Calculated properties

mBEEF gives orthorhombic AgSbSe2S (space group Cmc2_1) an enthalpy of formation of 0.02 eV atom⁻¹.
r²SCAN predicts that rhombohedral MgSc2HfO6 (space group R3) has a GH of 85.28 GPa, a polycrystalline Young's modulus (Hill) of 220.1 GPa, an elastic tensor component C11 of 315.2 GPa, an elastic tensor component C12 of 145.8 GPa and an elastic tensor component C13 of 103.7 GPa.